{"formula": "tetragonal Ca2Pd4ZnSn3", "sg": "P-4m2, #115", "xc": "r2SCAN meta-GGA", "width of the hyperbolic region [eV]": 0.00, "average interband contribution to Im(ε) in the 800–2500 nm range": 33}
{"formula": "tetragonal MnPtHfO6", "sg": "P4_2nm, #102", "xc": "r²SCAN+U", "energy above the convex hull [meV atom⁻¹]": 67, "D_calc [g cm⁻³]": 8.86, "ΔHf (incl. SOC) [eV/atom]": -2.098}
{"formula": "monoclinic BaPdPtBi2", "sg": "P2_1/m, #11", "xc": "r²SCAN+rVV10", "bare plasma frequency ωpl [eV]": 3.86, "Fermi-surface rms average of vF [×10⁵ m/s]": 5.67, "product of electrical resistivity ρ and carrier mean free path λ [×10⁻¹⁶ Ω m²]": 19.7, "smallest intraband plasma frequency [eV]": 2.31, "maximum plasma energy ħω_p [eV]": 4.46, "figure of merit ρλ along the optimal transport axis [×10⁻¹⁶ Ω m²]": 15.2}
{"formula": "monoclinic Cs2Sn3I8", "sg": "C2/m, #12", "xc": "r²SCAN+rVV10", "average Bader volume of Cs [Å3]": 40.4, "average Bader volume of Sn [Å3]": 25.5, "average Bader volume of I [Å3]": 53.6}
{"formula": "orthorhombic TiAl2", "sg": "Cmmm, #65", "xc": "r2SCAN meta-GGA", "average interband contribution to Im(ε) in the 800–2500 nm range": 36}
{"formula": "orthorhombic Ba2Ir3", "sg": "Cmce, #64", "xc": "r2SCAN meta-GGA", "single-crystal elastic constant C44 [GPa]": 26.0, "single-crystal elastic constant C55 [GPa]": 35.2, "single-crystal elastic constant C66 [GPa]": 22.0}
{"formula": "triclinic CsPtHCl6", "sg": "P1, #1", "xc": "r²SCAN+rVV10", "effective mass of holes at an angle of 10° to [110] [m0]": 1.6, "mh at 12° to the (001) plane normal [m0]": 3.7}
{"formula": "Ca3Ni4Sn4", "sg": "I-43m", "xc": "r2SCAN meta-GGA", "imaginary part of the interband dielectric function at 0.5 eV": 38, "imaginary part of the interband dielectric function at 0.75 eV": 36, "imaginary part of the interband dielectric function at 1 eV": 26, "imaginary part of the interband dielectric function at 1.25 eV": 31, "imaginary part of the interband dielectric function at 1.5 eV": 26, "imaginary part of the interband dielectric function at 2 eV": 14}
{"formula": "rhombohedral Sr3FeRhO6", "sg": "R-3c, #167", "xc": "r²SCAN+U", "E_form [eV/atom]": -2.41}
{"formula": "monoclinic C4H14Cl2N2Pd", "sg": "P2_1/c, #14", "xc": "HSE06 hybrid DFT", "calculated lowest direct bandgap [eV]": 4.18, "calculated Eg (with SOC) [eV]": 4.08}
{"formula": "hexagonal Ba3Sr3Sb2P4", "sg": "P-62m, #189", "xc": "r²SCAN+rVV10 shifted to the HSE06 gap", "zero-frequency electronic refractive index": 2.80, "ε∞": 7.85, "n at 589 nm": 4.07, "zero-frequency electronic birefringence Δn(0)": 0.755, "birefringence Δn at 589 nm": 2.742, "photon energy at which the direct absorption coefficient reaches 1 μm⁻¹ [eV]": 1.66}
{"formula": "orthorhombic NbVFe", "sg": "Imma, #74", "xc": "r²SCAN with spin–orbit coupling", "MAE density [MJ/m³]": 1.47, "magnetic anisotropy energy (MAE) [meV per magnetic atom]": 0.39, "magnetic anisotropy field HK [T]": 8.9, "hardness parameter κ": 3.28, "upper bound on (BH)_max [kJ/m³]": 34, "spin magnetization μ₀M [T]": 0.41}
{"formula": "trigonal Fr3Rb(TeO3)2", "sg": "P-3m1, #164", "xc": "r²SCAN+rVV10", "number of electrons in occupied 4p states per Rb atom": 6.0, "occupied Rb 4p band centre relative to the VBM [eV]": -8.78, "number of electrons in occupied 5s states per Te atom": 1.2, "occupied Te 5s band centre relative to the VBM [eV]": -7.95, "number of electrons in occupied 5p states per Te atom": 2.1, "occupied Te 5p band centre relative to the VBM [eV]": -3.42}
{"formula": "monoclinic MgGa2F6", "sg": "C2/c, #15", "xc": "r2SCAN meta-GGA", "energy above the convex hull [meV atom⁻¹]": 94, "cohesive energy [eV/atom]": 4.31, "D_calc [g cm⁻³]": 3.47}
{"formula": "cubic Nb6FeIn", "sg": "Pm-3, #200", "xc": "r2SCAN meta-GGA", "4d-projected local density of states at the Fermi level per eV per niobium atom": 0.94, "3d-projected local density of states at the Fermi level per eV per iron atom": 0.41, "5s-projected local density of states at the Fermi level per eV per indium atom": 0.026, "5p-projected local density of states at the Fermi level per eV per indium atom": 0.19}
{"formula": "hexagonal CaPd6Bi4", "sg": "P-6m2, #187", "xc": "r2SCAN meta-GGA", "absorption cross section per particle volume (C_abs/V) for a small sphere immersed in water, 400 to 700 nm [μm²/μm³]": 22, "absorption cross section per particle volume (C_abs/V) for a small sphere immersed in water, 700 to 1350 nm [μm²/μm³]": 5.7}
{"formula": "Sr2PdAg2", "sg": "C2/m", "xc": "r2SCAN meta-GGA", "bare conduction-electron plasma energy Ep [eV]": 3.49, "minimum Drude plasma frequency over polarization directions [eV]": 3.08, "energy of the lowest plasmon mode [eV]": 8.12, "quasi-static Q_LSPR (−ε1/ε2) at 633 nm": 0.28, "absorptance averaged over the solar spectrum in the opaque limit [%]": 43, "daylight transmission at 10 nm thickness [%]": 39}
{"formula": "ε-Cu15Si4", "xc": "r2SCAN meta-GGA", "bare plasma frequency ωpl [eV]": 4.16, "Fermi-surface rms average of vF [×10⁵ m/s]": 6.25, "product of electrical resistivity ρ and carrier mean free path λ [×10⁻¹⁶ Ω m²]": 19.0}
{"formula": "Sc3ZrPt4", "sg": "I4/mmm", "xc": "r2SCAN meta-GGA", "color coordinate L*": 78, "CIELAB red-green coordinate a*": -6, "CIE 1976 b* coordinate": 46, "C* (CIELAB color)": 46}
{"formula": "orthorhombic NiRu4Ir", "sg": "Amm2, #38", "xc": "r2SCAN meta-GGA", "number of electrons in occupied 3d states per Ni atom": 8.7, "band center ε_3d − EF of occupied Ni states [eV]": -2.14, "number of electrons in occupied 4d states per Ru atom": 7.2, "band center ε_4d − EF of occupied Ru states [eV]": -3.39, "number of electrons in occupied 5d states per Ir atom": 7.8, "band center ε_5d − EF of occupied Ir states [eV]": -4.07}
{"formula": "monoclinic ZnScInTe3", "sg": "P2_1/m, #11", "xc": "r²SCAN+rVV10", "me* [m0]": 0.57}
{"formula": "monoclinic MgZnNi4O8", "sg": "C2/m, #12", "xc": "r²SCAN+U", "energy separation to the next valence band of the same spin [eV]": 0.14}
{"formula": "tetragonal ZrTi2Al2", "sg": "P4/mbm, #127", "xc": "r2SCAN meta-GGA", "d(log moment)/d(log volume)": 2.61, "modulus of hydrostatic compression [GPa]": 107}
{"formula": "tetragonal Ni4AuGa3", "sg": "P4/mmm, #123", "xc": "r2SCAN meta-GGA", "shear modulus G [GPa]": 44.3, "Young's modulus [GPa]": 123, "Poisson's ratio σ": 0.39, "D_calc [g cm⁻³]": 10.7, "modulus of hydrostatic compression [GPa]": 178, "AU": 3.2}